{"formula": "MoVS3Te", "sg": "Pm", "xc": "PBE+D3(BJ)", "mean spacing of the layers [Å]": 6.197}
{"formula": "AsP", "sg": "R3m", "case": "(11-20) surface, 9.1 Å film", "xc": "LDA", "electron affinity [eV]": 5.0}
{"formula": "SnSi5C6", "sg": "P3m1", "xc": "GFN1-xTB (tight binding)", "bulk modulus [GPa]": 201}
{"formula": "In5AlN6", "sg": "R3", "case": "Cu_i[0] center, 24-atom cell, μi = μi(pure element)", "xc": "SevenNet-0 (machine-learned potential)", "formation energy [eV]": 2.7}